First-principles data

crystal  case  method  remark  result
interstitial H in a heterostructure of amorphous Al₂O₃ between TiN(001) electrodes  1.1 Å from the outermost electrode layer at interface 1, areal density 8.6×10¹³ cm⁻²  r²SCAN  one site in one model; not checked against measurements  defect formation energy at the electrode Fermi level, referenced to H₂ molecules 0.95 eV
N_O in orthorhombic Hf₀.₅Zr₀.₅O₂ between TiN(111) electrodes with 5.6 extra O per nm²  d = 1.5 Å from the electrode's outermost plane, interface 1, 2 Hf + 3 Ti coordination, 6.3×10¹³ cm^-2  LAK  one site in one model; not checked against measurements  defect formation energy at the electrode Fermi level, referenced to N₂ and O₂ molecules 1.61 eV
Al on Mo's site in a stack of amorphous Al2O3 between Mo(110) electrodes with 6.2 more O per nm²  1.0 Å from the electrode's outer plane at interface 1, at a site bonded to 6 Mo + 3 O, 8.9×10¹³ per cm²  LAK  one site in one model; not checked against measurements  formation energy at the electrode's Fermi level (against fcc Al and bcc Mo) -0.84 eV
oxygen vacancy in a stack of (010)-oriented monoclinic HfO₂ between two TiN(001) electrodes  in the m-HfO₂ dielectric, 6.9 Å from the terminating plane of the electrode at interface 2, first shell of 4 Hf, density per area 9.4×10¹³ cm⁻²  LAK  one site in one model; not checked against measurements  defect formation energy at the electrode Fermi level, referenced to O₂ molecules 6.62 eV; energy change for transferring the O from this site into the electrode in place of an inner N, which shifts towards or into the interface (negative when favourable) 6.88 eV; reaction energy for O scavenging from this site by an existing N vacancy in the electrode (negative = exothermic) 2.18 eV; ΔE for O transfer from this site to the nearest interface (negative = exothermic) 1.10 eV
Ru on Si's site in a stack of amorphous SiO2 between Ru(0001) electrodes with 1.1 more O per nm²  2.1 Å from the electrode's outer plane at interface 1, at a site bonded to 4 O, 10.5×10¹³ per cm²  HSE06  one site in one model; includes another atom's leaving its site; a lower electronic state wasn't used; its own relaxation would lower it; includes a false magnetism of the electrode; far spins add noise; a hybrid's energy for a metal is a doubtful reference; not checked against measurements  formation energy at the electrode's Fermi level (against hcp Ru and Si) 5.15 eV
O vacancy in a stack of amorphous Al₂O₃ sandwiched between TaN(001) electrodes  site in the amorphous Al₂O₃ film with 3 Al bonds, 7.1 Å from the electrode's outermost plane at interface 1, 8.0×10¹³ cm⁻²  r²SCAN  one site in one model; not checked against measurements  defect formation energy at the electrode Fermi level, referenced to O₂ molecules 6.72 eV; ΔE for O transfer from this site to the nearest interface (negative = exothermic) 1.38 eV
oxygen vacancy in TiN(001)/amorphous Ta₂O₅/TiN(001) capacitor stack with 5.2 nm⁻² of additional oxygen  site in the amorphous Ta₂O₅ film with 2 Ta bonds, 10.5 Å from the electrode's outermost plane at interface 1, 8.6×10¹³ cm⁻²  HSE06  one site in one model; a lone defect's would differ; not checked against measurements  defect formation energy at the electrode Fermi level, referenced to O₂ molecules 4.09 eV; energy change for transferring the O from this site into the electrode in place of an inner N, which shifts towards or into the interface (negative when favourable) 4.32 eV; reaction energy for O scavenging from this site by an existing N vacancy in the electrode (negative = exothermic) -0.18 eV; ΔE for O transfer from this site to the nearest interface (negative = exothermic) 3.01 eV
C on O's site in a stack of orthorhombic Hf0.5Zr0.5O2 between W(001) electrodes with 6.0 more O per nm²  electrode surface layer at interface 1, local coordination 1×W + 2×Zr, areal concentration 7.5×10¹³ cm⁻²  PBEsol  one site in one model; the defect moves or rebonds away from this site; not checked against measurements  energy of formation with respect to graphite and isolated O₂ molecules, with the Fermi level set by the electrode 3.99 eV